DFT results

PBEsol gives Fr₂NaInBr₆ (space group Fm-3m, cubic) a computed width of the largest electronic gap close to EF of 1.863 eV and a computed gap between the highest occupied and lowest unoccupied levels of 1.863 eV. HSE06+SOC predicts that a molybdenum-for-tin substitution in ordered chalcopyrite zinc tin phosphide (substituted fraction x = 1/10) (remark: doubtful: a hybrid seldom loses a moment, so this one has probably kept a false state from its start) has a computed width of the largest electronic gap close to EF of 0.915 eV, a computed gap between the highest occupied and lowest unoccupied levels of 0.915 eV, a total spin magnetic moment of the cell of 0.000 Bohr magnetons and a maximum site-projected spin moment of 0.005 Bohr magnetons. Measurements on undoped ZnSnP2 (I-42d) find a band gap of 1.66 eV (298 K, direct). r2SCAN gives Ti substituting for Nb (site 1 of 2) in Nb3Ni5Sb5 (space group C2) (1 in 6) a computed width of the largest electronic gap close to EF of 0.525 eV and a computed gap between the highest occupied and lowest unoccupied levels of 0.000 eV. HISS predicts that RbGaCr₂O₈ (space group C2/m, monoclinic) has a computed width of the largest electronic gap close to EF of 4.381 eV and a computed gap between the highest occupied and lowest unoccupied levels of 4.381 eV. DSH gives a neutral Cu-on-Ag antisite in Ag2CuVTe4 (space group P-42m) (32-atom cell) a computed width of the largest electronic gap close to EF of 1.356 eV and a computed gap between the highest occupied and lowest unoccupied levels of 1.356 eV. r2SCAN+D3(BJ)-ATM gives a neutral cadmium-site vacancy (next to 4 Se) in ordered CdS₀.₂₅Se₀.₇₅ (space group Amm2, orthorhombic) (32 atoms per supercell) (remark: doubtful: the moment doesn't fit the electron count, so bands are partly filled on this k-mesh) a computed width of the largest electronic gap close to EF of 1.013 eV and a computed gap between the highest occupied and lowest unoccupied levels of 0.000 eV. GW (G₀W₀@r2SCAN) predicts that Sc₂MnTeO₈ (space group Cmmm, orthorhombic) has a computed width of the largest electronic gap close to EF of 2.484 eV and a computed gap between the highest occupied and lowest unoccupied levels of 2.484 eV. r2SCAN+D3(BJ)-ATM gives Ga substituting for Al (site 3 of 3) in InAl3P4 (space group Cm) (1 in 18) a computed width of the largest electronic gap close to EF of 1.972 eV and a computed gap between the highest occupied and lowest unoccupied levels of 1.972 eV.